Simulation summary

Compound, Case, Theory, Remark, Result
reaction Ta(Cp)* → Ta* + (Cp)* on N-terminated ε-TaN(10-11), -, RPBE//rev-vdW-DF2, the saddle has no imaginary mode on a rigid slab, "forward barrier E_a,fwd, referenced to the adsorbed reactant 3.67 eV"
monoclinic hafnium dioxide, "Hg_Hf, net spin 1 μB at charge -3 and 0 μB at charge -4, in a metastable form at charge -4", hybrid DFT (HSE06), one charge is never the lowest (negative U); the host also self-traps holes; such energies were too low in their lab check, vertical emission energy for radiative capture of a hole by the defect in charge state -4 3.05 eV
amorphous InGaZnO4 with 6.9 OH groups/nm², "C atom (in C11H24N3Zr; bonded to 3 H and N; one of 6 alike) of reacted ZrCp(NMe2)3 (turned into C11H24N3Zr (with H from the slab, on Ga and O)), coverage 0.86 per nm²", PBEsol ΔSCF on r2SCAN+rVV10 geometries, "not checked against measurements; one small patch, and a learned potential made the glass; the surface is metastable, as it has a lower form; other products may be lower", shift in C 1s binding energy from that of C bonded to 3 H and N in tris(dimethylamido)cyclopentadienylzirconium vapour 0.27 eV
amorphous Ga-Zn-O with Ga:Zn = 1:2, "Ga atom (bonded to 4 O; to 5 O without the defect; 3.41 Å from the defect) at interstitial H (charge -1; as H on metal; nearest metals Zn at 1.6 Å, Zn at 1.8 Å, Ga at 2.8 Å, Ga at 2.9 Å and Ga at 3.1 Å)", HSE06 on r2SCAN geometries, such values missed their lab check; a learned potential made the glass; usually not the lowest form at this charge, C_Q(⁷¹Ga) -13.1 MHz
rs-GaN with 8.33 cation% Zn and 8.33 cation% Si, "stress-free, one quasi-random Ga40Zn4Si4N48 cell", HSE06 on r2SCAN+rVV10 geometries, not checked against measurements, "valence-band-edge shift from the wurtzite phase, referenced to the anions -0.04 eV; CBO with respect to the wurtzite phase (anion-aligned, positive if higher than in wurtzite) -0.98 eV"
an O vacancy in amorphous Ga-Zn oxide (Ga:Zn = 5:1), "174-atom sample no. 6, Fermi level at the conduction band minimum, against ½O2", HSE06 (relaxed in HSE06), a learned potential made the glass; not checked against measurements, formation energy at the most stable site in charge state +2 3.54 eV; formation energy at the most stable site in charge state 0 2.75 eV
a regular Si-O bond near the interface of amorphous La2O3 on amorphous SiO2, "2.7 Å into the amorphous SiO2 from interface 1, total charge 0, reaction: Si-O + H2O → Si-OH + H-O", DFT (r2SCAN), "one path at one site in one model; more than one step, with one saddle converged; not checked against measurements", activation energy of the forward reaction 0.10 eV; activation energy of the reverse reaction 1.69 eV
Si(100)-(2×1) surface with every surface dimer terminated by one Br per atom, "etch step Br2(g) → Br (near the surface, with no covalent bond to it) + Br (on its neighbour Si), with none of the surface's bonds parted, where Br isn't free, but shares its unpaired electron with Br, 2.9 Å away (the first reaction of Br2 near the Si-Si back bond of (*Si)2(*SiBr)SiBr), 1.18 nm² cell", rev-vdW-DF2//r2SCAN+rVV10, not checked against measurements; a structure isn't fully relaxed, energy of the product relative to the separated reactants 1.18 eV
bare (100) face of TiN, "reaction triazole → C2H2N3* + H* (by N-H scission, on the surface's metal atoms; triazole = 1,2,4-triazole), 1.16 nm² cell", r2SCAN+rVV10, -, transition-state Bader charge of the reacting N atom -0.83 e; transition-state Bader charge of the reacting H atom 0.04 e
amorphous SiO2 with 4.1 OH per nm², "reaction O-H* + HfCp2Cl2 → O-Hf(C5H5)2Cl* + HCl (HfCp2Cl2 = dichlorobis(cyclopentadienyl)hafnium) at a full inhibitor layer of acetic acid (bound by AcOH + OH* → C2H3O2* + H2O; 3.4 per nm²), less one molecule per cell,, 1.45 nm² cell", optB88-vdW//r2SCAN+rVV10, not checked against measurements; one patch of a glass that a learned potential made; the separated products may be too high; the slab has a lower form, E(separated products) − E(separated reactants) -0.33 eV
"(N,N'-diisopropylacetamidinato)copper dimer adsorbed on bare Cu(111)", "coverage 0.67 per nm², intact", rev-vdW-DF2, the same calculation in r2SCAN+rVV10 missed its lab check, adsorbate binding energy E_b (more negative = stronger binding) -2.02 eV
polar orthorhombic (Pca21) Hf0.5Zr0.5O2 with La on 6.25% of the cation sites and compensating vacancies on 1.56% of the O sites, "clamped to the polar phase's (001) plane at -1% biaxial strain, in its own lowest orientation, one quasi-random Hf15Zr15La2O63 cell", DFT (r2SCAN), not checked against measurements, shortest lattice parameter of the pseudocubic cell 5.027 angstrom; intermediate edge length of the pseudocubic cell 5.157 angstrom; largest pseudocubic lattice parameter 5.245 angstrom